Computed values

At the PBEsol level, HfZrO4 in I41/a (+3% biaxial strain in the (001) plane) shows an energy difference ΔE with respect to the unstrained lattice of 33.70 meV atom⁻¹ and a mean in-plane stress σ∥ (positive = tensile) of 16.06 GPa. According to PET-MAD-S 1.6+D3(BJ) (machine-learned potential), Mg3CdS3Te in P3m1 (+1% biaxial strain in the (0001) plane) has an energy difference ΔE with respect to the unstrained lattice of 1.314 meV atom⁻¹ and a mean in-plane stress σ∥ (positive = tensile) of 0.832 GPa. According to PBEsol, TiZrO4 in I-4m2 (-1.2% uniaxial strain along [110]) has an energy difference ΔE with respect to the unstrained lattice of 0.792 meV atom⁻¹ and a σ_uniaxial (tensile > 0) of -1.587 GPa. At the PBEsol level, Sn4PbS5 in I4/mmm (-1% uniaxial strain along [110]) shows an energy difference ΔE with respect to the unstrained lattice of 1.222 meV atom⁻¹ and a σ_uniaxial (tensile > 0) of -1.594 GPa. According to PBE+D3(BJ), AlSb (-1.6% uniaxial strain along [110]) has an energy difference ΔE with respect to the unstrained lattice of 1.884 meV atom⁻¹ and a σ_uniaxial (tensile > 0) of -1.291 GPa. According to GFN1-xTB (tight binding), Al5GaP3As3 in P3m1 (-1% biaxial strain in the (0001) plane) has an energy difference ΔE with respect to the unstrained lattice of 2.001 meV atom⁻¹ and a mean in-plane stress σ∥ (positive = tensile) of -1.508 GPa. According to GFN1-xTB (tight binding), InAlPAs in R3m (+2% biaxial strain in the (0001) plane) has an energy difference ΔE with respect to the unstrained lattice of 6.632 meV atom⁻¹ and a mean in-plane stress σ∥ (positive = tensile) of 2.206 GPa. According to MACE-MPA-0 (machine-learned potential), GaInTe2 in I222 (+1.6% biaxial strain in the (001) plane) has an energy difference ΔE with respect to the unstrained lattice of 2.301 meV atom⁻¹ and a mean in-plane stress σ∥ (positive = tensile) of 0.732 GPa. According to PBE, ZnHgBa2O4 in P2 (+4.5% biaxial strain in the (100) plane, other dimensions held) (remark: doubtful) has an energy difference ΔE with respect to the unstrained lattice of 30.46 meV atom⁻¹. According to rigid-ion Morse (force field), TiO2 in P3_121 (+1% uniaxial strain along [11-20]) has an energy difference ΔE with respect to the unstrained lattice of 0.379 meV atom⁻¹ and a σ_uniaxial (tensile > 0) of 0.641 GPa. At the PBE+D3(BJ) level, Ga6In2Te3Se5 in P3m1 (+3.6% shear strain between [1-100] and [0001]) shows an energy difference ΔE with respect to the unstrained lattice of 1.038 meV atom⁻¹ and a tangential stress of 0.308 GPa. At the GFN1-xTB (tight binding) level, zinc-blende AlAs in F-43m (+1.5% uniaxial strain along [111]) shows an energy difference ΔE with respect to the unstrained lattice of 1.414 meV atom⁻¹ and a σ_uniaxial (tensile > 0) of 1.420 GPa. According to TPSS, AgCs2SbCl6 double perovskite in Fm-3m (+5.4% shear strain between [110] and [001]) has an energy difference ΔE with respect to the unstrained lattice of 2.282 meV atom⁻¹ and a tangential stress of 0.429 GPa. At the rigid-ion Morse (force field) level, monoclinic Li2ZrO3 in C2/c (-1% biaxial strain in the (001) plane) shows an energy difference ΔE with respect to the unstrained lattice of 1.370 meV atom⁻¹ and a mean in-plane stress σ∥ (positive = tensile) of -2.231 GPa. According to PET-MAD-S 1.6 (machine-learned potential), a sheet of TaS2 (+0.75% biaxial strain in its plane) has an energy difference ΔE with respect to the unstrained lattice of 1.399 meV atom⁻¹ and a mean in-plane stress (σxx + σyy)/2 (negative in compression) of 0.922 N/m. At the PET-OMAD-S (machine-learned potential) level, RuW2NbO8 in Cmmm (+3% uniaxial strain along [001]) shows an energy difference ΔE with respect to the unstrained lattice of 7.631 meV atom⁻¹ and a σ_uniaxial (tensile > 0) of 7.012 GPa. According to SevenNet-0+D3(BJ) (machine-learned potential), PtHfSe4 in P2/m (+2.4% biaxial strain in the (100) plane, other dimensions held) has an energy difference ΔE with respect to the unstrained lattice of 9.398 meV atom⁻¹ and a mean in-plane stress σ∥ (positive = tensile) of 2.675 GPa. At the r2SCAN level, 4H-Ge (+4.5% biaxial strain in the (0001) plane) shows an energy difference ΔE with respect to the unstrained lattice of 44.58 meV atom⁻¹ and a mean in-plane stress σ∥ (positive = tensile) of 6.345 GPa. At the PBE level, a two-dimensional structure of HfO2 (+2.4% biaxial strain in its plane) shows an energy difference ΔE with respect to the unstrained lattice of 20.74 meV atom⁻¹ and a mean in-plane stress (σxx + σyy)/2 (negative in compression) of 4.493 N/m. At the LDA level, As2O5 in Fdd2 (+2.4% biaxial strain in the (100) plane, other dimensions held) shows an energy difference ΔE with respect to the unstrained lattice of 3.611 meV atom⁻¹ and a mean in-plane stress σ∥ (positive = tensile) of 1.597 GPa. According to PET-MAD-S 1.6 (machine-learned potential), Y2InGaO6 in R3 (+4.5% shear strain between [1-100] and [0001]) has an energy difference ΔE with respect to the unstrained lattice of 5.435 meV atom⁻¹ and a tangential stress of 2.966 GPa. According to SevenNet-0+D3(BJ) (machine-learned potential), WMoSe2Te2 in P-6m2 (-2.25% biaxial strain in the (0001) plane, other dimensions held) has an energy difference ΔE with respect to the unstrained lattice of 15.15 meV atom⁻¹ and a mean in-plane stress σ∥ (positive = tensile) of -5.121 GPa. At the GFN1-xTB (tight binding) level, AlGaIn4N6 in Cm (-3.6% uniaxial strain along [100], other dimensions held) shows an energy difference ΔE with respect to the unstrained lattice of 8.538 meV atom⁻¹ and a σ_uniaxial (tensile > 0) of -4.995 GPa. At the SevenNet-0+D3(BJ) (machine-learned potential) level, Cu2InAlO4 in P2/m (+1.5% uniaxial strain along [010], other dimensions held) shows an energy difference ΔE with respect to the unstrained lattice of 1.536 meV atom⁻¹ and a σ_uniaxial (tensile > 0) of 2.694 GPa.